DFT results

Compound & Case & Method & Remark & CTL (0/-2) referenced to the VBM of single-layer WSe2 [eV] \\
\hline
O_i near the a-HfO2/1L-WSe2 interface & 0.2 Å into the monolayer WSe2 from interface 1, bonded to 1 Hf + 1 Se at charge 0, bonded to 3 Hf at charge -2 & HISS & one site in one model; the defect moves or rebonds away from this site; its depth differs with its charge; the same calculation in HSE06 missed its lab check & 0.00 \\